Simulation summary

r2SCAN run on P2Ru4Y (P42/mnm) finished: ε′(633 nm) = 1.0, imaginary part of the relative permittivity at 633 nm = 36